Q: What does r2SCAN+DMFT at 600 K with a fixed double counting, paramagnetic, with an assumed rate for phonons give for Mn3Fe (space group Pmmm)?
A: The dc resistivity ρ at T = 600 K (DMFT) is 99 micro-ohm cm and the S (DMFT, 600 K) is 0.0 μV/K.

Q: What does r2SCAN+DMFT at 600 K with a fixed double counting, paramagnetic, with an assumed rate for phonons give for Cr3Al2Ge4 (space group Pmmn)?
A: The dc resistivity ρ at T = 600 K (DMFT) is 281 micro-ohm cm and the S (DMFT, 600 K) is -1 μV/K.

Q: What does r2SCAN+DMFT at 600 K with a fixed double counting, paramagnetic, with an assumed rate for phonons give for Co2B (space group I4/mcm) (double counting: fixed, bands: r2scan, kelvin: 600) (remark: with mostly assumed scattering)?
A: The dc resistivity ρ at T = 600 K (DMFT) is 54 micro-ohm cm.